Computed values

Calculations on Ti2NbGa (110) [No. 63] with the study of adsorption in HSE06 (starting from r2SCAN's structures) yield a hybrid-DFT (HSE06) adsorption energy for *O of -3.157 eV.
With the study of adsorption in HSE06 (starting from r2SCAN's structures), we obtain for Sc2TiN3 (001) [No. 139] a hybrid-DFT (HSE06) adsorption energy for *O of 0.184 eV.
Calculations on ordered HgGeAs0.5P1.5 (201) [No. 5] with the study of adsorption in HSE06 (starting from r2SCAN's structures) yield a hybrid-DFT (HSE06) adsorption energy for *O of 0.54 eV.
With the study of adsorption in HSE06 (starting from r2SCAN's structures), we obtain for Pr2Al2Ge (010) [No. 63] a hybrid-DFT (HSE06) adsorption energy for *O of -1.007 eV.
Calculations on the (20-1) surface of CuTa2Te4 [C2/m] with the study of adsorption in HSE06 (starting from r2SCAN's structures) yield a hybrid-DFT (HSE06) adsorption energy for *O of 0.389 eV.
With the study of adsorption in HSE06 (starting from r2SCAN's structures), we obtain for TlAgTe (100) [No. 62] a hybrid-DFT (HSE06) adsorption energy for *O of 1.99 eV, a hybrid-DFT (HSE06) adsorption energy for *S of 0.60 eV and an E_ads(O) − E_ads(S) (HSE06) of 1.39 eV.
Calculations on BaIrGe3 (001) [No. 107] with the study of adsorption in HSE06 (starting from r2SCAN's structures) (remark: on one of two sides that nearly tie) yield a hybrid-DFT (HSE06) adsorption energy for *O of 0.11 eV and an E_ads(C) − E_ads(O) (HSE06) of 2.969 eV.
Calculations on the (110) surface of Nb3Al2C [P4132] with the study of adsorption in HSE06 (starting from r2SCAN's structures) yield a hybrid-DFT (HSE06) adsorption energy for *O of -1.828 eV.
Calculations on La2SiP (010) [No. 63] with the study of adsorption in HSE06 (starting from r2SCAN's structures) yield a hybrid-DFT (HSE06) adsorption energy for *O of -1.59 eV, a hybrid-DFT (HSE06) adsorption energy for *S of -2.55 eV and an E_ads(O) − E_ads(S) (HSE06) of 0.963 eV.
With the study of adsorption in HSE06 (starting from r2SCAN's structures), we obtain for the (010) surface of Ba2BeP2 [Ibam] a hybrid-DFT (HSE06) adsorption energy for *O of 0.03 eV, a hybrid-DFT (HSE06) adsorption energy for *S of -1.48 eV and an E_ads(O) − E_ads(S) (HSE06) of 1.51 eV.
With the study of adsorption in HSE06 (starting from r2SCAN's structures), we obtain for Ta2Nb (11-20) [No. 164] a hybrid-DFT (HSE06) adsorption energy for *O of -2.661 eV.
With the study of adsorption in HSE06 (starting from r2SCAN+rVV10's structures), we obtain for the (001) surface of Cu2HgSnTe3Se [Cm] (remark: on one of two sides that nearly tie) a hybrid-DFT (HSE06) adsorption energy for *O of 1.94 eV, a hybrid-DFT (HSE06) adsorption energy for *S of 0.91 eV and an E_ads(O) − E_ads(S) (HSE06) of 1.03 eV.
Calculations on TiNi2Cu (001) [No. 59] with the study of adsorption in HSE06 (starting from r2SCAN's structures) yield a hybrid-DFT (HSE06) adsorption energy for *O of -1.05 eV, a hybrid-DFT (HSE06) adsorption energy for *N of -0.86 eV and an E_ads(N) − E_ads(O) (HSE06) of 0.196 eV.
Calculations on the (111) surface of Nb4Ga2C [Fd-3m] with the study of adsorption in HSE06 (starting from r2SCAN's structures) yield a hybrid-DFT (HSE06) adsorption energy for *O of -2.729 eV.
With the study of adsorption in HSE06 (starting from r2SCAN's structures), we obtain for Ba2SrB18 (113) [No. 123] a hybrid-DFT (HSE06) adsorption energy for *O of -1.59 eV, a hybrid-DFT (HSE06) adsorption energy for *S of -1.75 eV and an E_ads(O) − E_ads(S) (HSE06) of 0.16 eV.